Within r2SCAN, the (1 0 -2) surface plane of Na(H3PO4)(H2PO4) (sodium hemiphosphate) [P21/c, #14] (outermost layer H, subsurface H and O) is found to have a surface energy of 0.23 J/m2.